vdW-DF-C09 predicts that the (100) surface of LaNi₂GeN in Cmcm, no. 63 (5.5 Å thin film) has a density of states within about 0.2 eV of the Fermi level of 0.909 states/eV per atom.
r2SCAN gives the (100) surface of MgGa₂SiN₄ in I-42m, no. 121 (9.1 Å thin film) an electron affinity of 5.7 eV.
PBEsol predicts that Ta3Nb2VN3 in Cm has a computed band gap of 0.0 eV.
r2SCAN gives the (001) surface of PbF3 in Fm-3m (13.5 Å film) an ionization potential of 8.5 eV.
HSE06 gives Y₂IrNi in P4/mmm, no. 123 a density of states within about 0.4 eV of the Fermi level of 0.409 states/eV per atom.
r2SCAN predicts that a neutral gold interstitial (Auᵢ) in MnAuO₃ in P2₁/m, no. 11 (30-site supercell) (remark: not the ground state) has a largest shift of a host atom of 1.450 Å.
PBEsol predicts that CaMgF₄ in I4₁md, no. 109 has a volume of 13 Å³/atom.
r2SCAN gives Fe₆Al₂B in P-62m, no. 189 a density of states within about 0.4 eV of the Fermi level of 0.493 states/eV per atom, a spin polarisation near the Fermi level of -52.56 % and a largest spin moment on one atom of 2.667 μB.
rev-vdW-DF2 predicts that a neutral Se vacancy (site 2 of 7) in Hf4SSe7 in P3m1 (36-atom cell, from the pure elements) has a formation energy of 3.6 eV.
SOGGA predicts that Ni2In3 in P-3m1 has a density of states within about 0.4 eV of the Fermi level of 0.346 states/eV per atom.
r2SCAN+D3(BJ) predicts that an atomically thin sheet of Hf₃TiS₂Se₆ in C2/m, no. 12 (2 monolayers) has a cleavage energy of 0.4 J/m2.
PBEsol gives a sulfur substitutional on oxygen (S_O) in scheelite GdVO₄ (1/16 substitution) a net spin moment of the cell of 28 μB and a largest spin moment on one atom of 6.882 μB.
PBEsol gives V2Pd3 in I4/mmm a density of states within about 0.4 eV of the Fermi level of 0.969 states/eV per atom.
PBEsol gives a neutral Nb-on-Ta antisite in HfTaNb in P3m1 (27-atom cell, from the pure elements) a formation energy of -0.1 eV.
r2SCAN predicts that ζ-Ti₄N₃ has a density of states within about 0.2 eV of the Fermi level of 0.505 states/eV per atom.
PBEsol gives SrZrPt₂ in P4/mmm, no. 123 an elastic Debye temperature of 223.0 K.